Formula  Space group  Case  Theory  Strain perpendicular to the (0001) plane [%]
ordered Ga0.5Al0.5N  P3m1  under biaxial strain of +1.5% in the (0001) plane  PBEsol  -0.774